DFT results

With LDA, we obtain for TiIr2Al (space group P4/mmm) a formation energy of -0.96 eV per atom.
With PBE+U, we obtain for intermetallic Gd2Rh2CdSn3 (space group Cmcm, orthorhombic) a formation energy of -0.63 eV per atom.
With rVV10, we obtain for the gallium germanide Ga3Ge2 (space group R-3m, rhombohedral) a formation energy of 0.15 eV per atom.
With SevenNet-l3i5 (machine-learned potential), we obtain for LiBS2 (space group P3m1, trigonal) a formation energy of -0.52 eV per atom.
Calculations on Ge2Sb2Te5 (space group P1, triclinic) (ordered, space group P1, 56% unlike pairs) with PW91 (remark: doubtful: it includes the strain energy of another functional's geometry) yield a formation energy of -0.08 eV per atom. Measurements on Ge2Sb2Te5 (layered tetradymite-like, P-3m1) find a formation enthalpy of -96.16 kJ/mol (298 K, silver-saturated, extrapolated from 455-505 K, EMF of galvanic cells).
With PBE, we obtain for intermetallic NiMo (space group P4/mmm, tetragonal) a formation energy of 0.00 eV per atom.
With LDA, we obtain for intermetallic MnFeNi6 (space group P4/mmm, tetragonal) (remark: doubtful: it includes the strain energy of another functional's geometry) a formation energy of -0.01 eV per atom.
With SevenNet-0 (machine-learned potential), we obtain for the zirconium vanadium telluride Zr6VTe2 (space group P-62m, hexagonal) a formation energy of -0.47 eV per atom.
Calculations on Ga2InPAs2 (space group I-4m2) with PW91 (remark: doubtful: it includes the strain energy of another functional's geometry) yield a formation energy of -0.30 eV per atom.
Calculations on KBiTe2 (space group R-3m) with SevenNet-0 (machine-learned potential) yield a formation energy of -0.66 eV per atom.
With PBE, we obtain for ordered Hg0.5Zn0.5Se (space group R3m, rhombohedral) a formation energy of -0.42 eV per atom.
Calculations on PbMg4SeTe4 (space group R3m, rhombohedral) with LDA yield a formation energy of -0.71 eV per atom.
With r2SCAN, we obtain for the copper bismuth bromide CuBiBr4 (space group R-3m, rhombohedral) a formation energy of -0.53 eV per atom.
With PBEsol, we obtain for PtNi4Al5 (space group P4/mmm) a formation energy of -0.72 eV per atom.
With SevenNet-0 (machine-learned potential), we obtain for the titanium zirconium oxide Ti2ZrO6 (space group Immm, orthorhombic) a formation energy of -2.99 eV per atom.
Calculations on ordered MnPS1.5Se1.5 (space group R3, rhombohedral) with r²SCAN+rVV10 yield a formation energy of -0.62 eV per atom.
Calculations on the hafnium tantalum oxide HfTa3O8 (space group C2/m, monoclinic) with PBE yield a formation energy of -2.77 eV per atom.
With PBE, we obtain for Zr3Ti3WN7 (space group Cm) a formation energy of -1.44 eV per atom.
With PBE, we obtain for the sodium bismuth fluoride NaBiF4 (space group R-3m, rhombohedral) a formation energy of -2.50 eV per atom.
Calculations on PbSnAsF (space group Amm2, orthorhombic) with LDA yield a formation energy of -0.64 eV per atom.
With PBE, we obtain for Ga3B2As5 (space group R3m, rhombohedral) (remark: doubtful: it includes the strain energy of another functional's geometry) a formation energy of -0.01 eV per atom.
Calculations on intermetallic MoIr (space group Pm-3m, cubic) with PET-OMAD-S (machine-learned potential) yield a formation energy of 0.33 eV per atom.
Calculations on HfZr3O8 (space group I-42m) with MACE-MPA-0 (machine-learned potential) yield a formation energy of -3.54 eV per atom.
Calculations on Al2NP (space group P-4m2, tetragonal) with r2SCAN yield a formation energy of -0.90 eV per atom.
With RPBE, we obtain for the titanium vanadium oxide TiVO4 (space group I-4m2, tetragonal) (remark: doubtful: it includes the strain energy of another functional's geometry) a formation energy of -2.52 eV per atom.
Calculations on intermetallic RhCo (space group P-6m2, hexagonal) with r2SCAN (remark: doubtful: it includes the strain energy of another functional's geometry) yield a formation energy of 0.04 eV per atom.
With PBE+D3, we obtain for ordered Cd0.5Zn0.5Se (space group P3m1, trigonal) (remark: doubtful: it includes the strain energy of another functional's geometry) a formation energy of -0.62 eV per atom.
Calculations on RbKGeF6 (space group P3m1, trigonal) with r2SCAN (remark: doubtful: it includes the strain energy of another functional's geometry) yield a formation energy of -2.98 eV per atom.
Calculations on W3ZrS4Se4 (space group P-6m2) with PBE+D3(BJ) yield a formation energy of -0.81 eV per atom.
Calculations on Cs3RbFeO3 (space group P-1) with PBE+U yield a formation energy of -1.41 eV per atom.
With PBE, we obtain for the lead manganese sulfide PbMnS3 (space group P63mc, hexagonal) a formation energy of -0.40 eV per atom.
Calculations on ordered Zn0.875Mg0.125 (space group P-6m2, hexagonal) with PET-OMat-S (machine-learned potential) yield a formation energy of -0.02 eV per atom.